{"compound": "Ag2In", "space_group": "#8", "method": "HSE06", "near-Fermi-level density of states (DOS, window half-width ≈ 0.2 eV) [states/eV per atom]": 0.238}
{"compound": "VMoF6", "space_group": "#148", "method": "PBEsol", "formation energy per atom [eV atom⁻¹]": -2.51}
{"compound": "Sr2Mg2PdPtSi4", "space_group": "#21", "method": "PBEsol", "bulk elastic modulus [GPa]": 87}
{"compound": "Sc2MnNi2Sn", "space_group": "#164", "method": "r²SCAN", "mean atomic volume [Å3/atom]": 16.4}
{"compound": "BaYCuSe3", "space_group": "#63", "method": "PBEsol0", "calculated energy gap [eV]": 2.36}
{"compound": "zinc-blende GaSb", "space_group": "F-43m", "method": "PET-OMAD-S (machine-learned potential)", "mean atomic volume [Å3/atom]": 28.5}
{"compound": "Li2GeSe2Te", "space_group": "#44", "method": "optB88-vdW", "electron effective mass m* [m₀]": 0.31}
{"compound": "beryllium selenide (BeSe)", "space_group": "#136", "system": "-1% uniaxial strain along [001]", "method": "TASK", "calculated minimum direct band gap [eV]": 4.878, "measured": "unstrained BeSe (zincblende, F-43m): smallest direct gap 5.5 eV (direct gap at zone centre)"}
{"compound": "Cs2PbSeSO8", "space_group": "#160", "method": "r²SCAN", "electron effective mass m* [m₀]": 0.84}
{"compound": "Sr2Pd2Ag", "space_group": "#12", "method": "PET-OMAD-S (machine-learned potential)", "mean atomic volume [Å3/atom]": 23.5}
{"compound": "GaBNSb", "space_group": "#156", "system": "+3.6% biaxial strain in the (0001) plane", "method": "LDA", "near-Fermi-level density of states (DOS, window half-width ≈ 0.2 eV) [states/eV per atom]": 0.141, "E(ε) − E(0) [meV per atom]": 32.03, "average in-plane normal stress (+ tensile, − compressive) [GPa]": 9.093}
{"compound": "LiCa2PSe", "space_group": "#123", "method": "LAK", "mean atomic volume [Å3/atom]": 26.6}
{"compound": "Mg2Sc2Si2O", "space_group": "#139", "method": "SevenNet-l3i5 (machine-learned potential)", "min. optical phonon freq. at Γ (imag. as negative) [1/cm]": 106.5}
{"compound": "Ca3Cd", "space_group": "#221", "method": "PBEsol", "remark": "without LO-TO splitting", "highest-frequency Γ mode without LO–TO splitting [1/cm]": 210}
{"compound": "AgInSTe", "space_group": "#24", "method": "r²SCAN", "calculated energy gap [eV]": 0.70}
{"compound": "PbZn4SeTe4", "space_group": "#139", "method": "SCAN", "remark": "doubtful: it includes the strain energy of another functional's geometry", "formation energy per atom [eV atom⁻¹]": -0.20}
{"compound": "ordered Pb2ZnS1.5Se1.5", "space_group": "#12", "method": "HSE06", "formation energy per atom [eV atom⁻¹]": -0.55}
{"compound": "BaCaCdSb2", "space_group": "#36", "method": "PET-MAD-S 1.6 (machine-learned potential)", "min. optical phonon freq. at Γ (imag. as negative) [1/cm]": 52.52, "lattice thermal conductivity at 300 K, averaged over x, y and z [W m⁻¹ K⁻¹]": 1.482, "Tr(κ_L)/3 at 300 K with zero isotopic mass variance [W m⁻¹ K⁻¹]": 1.492}
{"compound": "MgAgGaSe3", "space_group": "#8", "method": "PBEsol", "remark": "without LO-TO splitting", "highest-frequency Γ mode without LO–TO splitting [1/cm]": 296}
{"compound": "Ti2Se3", "space_group": "#167", "system": "+1% biaxial strain in the (0001) plane", "method": "LDA", "min. optical phonon freq. at Γ (imag. as negative) [1/cm]": 90.84}
{"compound": "K2AlTlTe4", "space_group": "#121", "method": "PBEsol", "remark": "without LO-TO splitting", "highest-frequency Γ mode without LO–TO splitting [1/cm]": 287}
{"compound": "ordered Ta0.5Nb0.5As0.5P0.5", "space_group": "#7", "system": "+1% biaxial strain in the (010) plane", "method": "SevenNet-l3i5 (machine-learned potential)", "remark": "without LO-TO splitting", "highest-frequency Γ mode without LO–TO splitting [1/cm]": 346}
{"compound": "Pb2HgSnSe4", "space_group": "#166", "method": "PET-OMat-S (machine-learned potential)", "min. optical phonon freq. at Γ (imag. as negative) [1/cm]": 19.63}
{"compound": "ordered CaS0.2Te0.8", "space_group": "#119", "method": "PBEsol", "mean atomic volume [Å3/atom]": 36.8}